Calculated properties

AlIn$_{3}$As$_{3}$P in P3m1 by r2SCAN => ρ 4.947 g cm⁻³, mean NN distance 2.543 angstrom, unit-cell parameter a 4.194 angstrom, lattice constant c 13.82 angstrom, mean first-shell distance at the As site 2.573 angstrom
Sn$_{2}$Ni$_{3}$Cu$_{2}$ in C2/m by HSE06 => calculated bandgap energy 0.00 eV
tetragonal cesium superoxide, +1.2% biaxial strain in the (001) plane by LAK (remark: doubtful: the average over energy may be far from the value at the Fermi level itself, and can even change the other way) => density of states within about 0.2 eV of the Fermi energy 2.287 states/eV per atom
PdNiPt$_{2}$Zr$_{4}$ in P1, P1 order with 67% unlike pairs by PET-OMat-S (machine-learned potential) => atomic volume 18.6 Å3/atom